First-principles data

Q: What does r2SCAN+rVV10 give for In2BiAs(0 0 1) (space group I-42d)?
A: The γ_surf is 0.6 J/m^2.

Task: estimate the r²SCAN result for In2Ti2O7(3 1 1) (space group Fd-3m) (remark: perhaps lowered by a distortion).
Answer: γ_surf 1.1 J/m^2

Q: What does r2SCAN+rVV10 give for the (102) surface of BeCdSn2As4 (space group I-42m)?
A: The γ_surf is 0.8 J/m^2.

Q: What does r²SCAN give for Ag2CuAsS4(1 0 1) (space group I-4)?
A: The γ_surf is 0.3 J/m^2.

Q: What does r²SCAN give for the (111) surface of Ca5Al6O14 (space group Cmc21)?
A: The γ_surf is 1.3 J/m^2.

Q: What does r2SCAN+rVV10 give for Sc3AsTe(1 0 0) (space group P21/m)?
A: The γ_surf is 1.1 J/m^2.

Task: estimate the r²SCAN result for HfAsTe(0 1 0) (space group Immm).
Answer: γ_surf 0.5 J/m^2

Task: estimate the r2SCAN+rVV10 result for defect chalcopyrite HgIn2Te4(1 0 1).
Answer: γ_surf 0.4 J/m^2

Task: estimate the r²SCAN result for Ag2GeO3(4 0 1) (space group Cmc21) (remark: perhaps lowered by a distortion).
Answer: γ_surf 0.7 J/m^2

Task: estimate the r²SCAN result for GaAl4Sb5(1 3 0) (space group I-4).
Answer: γ_surf 0.7 J/m^2

Task: estimate the r2SCAN+rVV10 result for the (114) surface of Mn3Fe (space group Immm).
Answer: γ_surf 2.5 J/m^2

Q: What does r²SCAN give for PaPt2Al(1 1 1) (space group Fm-3m)?
A: The γ_surf is 1.0 J/m^2.

Task: estimate the r2SCAN+rVV10 result for MnIr2(1 1 -2) (space group Cm).
Answer: γ_surf 2.9 J/m^2

Task: estimate the r²SCAN result for PbPo(1 1 0) (space group Fm-3m).
Answer: γ_surf 0.3 J/m^2

Q: What does r²SCAN give for Pr4SnTe3(1 0 5) (space group I4/mmm)?
A: The γ_surf is 0.7 J/m^2.

Q: What does r²SCAN give for Au2ZnAl2(0001) (space group P-3m1)?
A: The γ_surf is 1.1 J/m^2.

Q: What does r2SCAN+rVV10 give for A15 Ti3Au(3 1 0)?
A: The γ_surf is 2.4 J/m^2.

Q: What does r2SCAN+rVV10 give for Mg3ZnSe4(3 3 1) (space group P-43m)?
A: The γ_surf is 0.8 J/m^2.

Task: estimate the r2SCAN+U result for MgHfBr6(11-29) (space group R3).
Answer: γ_surf 0.1 J/m^2

Q: What does r²SCAN give for Co2FeO4(1 1 0) (space group Imma)?
A: The γ_surf is 1.3 J/m^2.

Q: What does r²SCAN give for MnFe2Sn3(0 0 1) (space group Cmmm)?
A: The γ_surf is 1.0 J/m^2.

Task: estimate the r²SCAN result for α-PbO2-type ZnF2(1 1 1).
Answer: γ_surf 0.6 J/m^2

Q: What does r²SCAN give for La2Zr2O7(1 1 0) (space group C2/m)?
A: The γ_surf is 1.0 J/m^2.

Task: estimate the r²SCAN result for Sc2Al3(3 0 1) (space group Fdd2).
Answer: γ_surf 1.6 J/m^2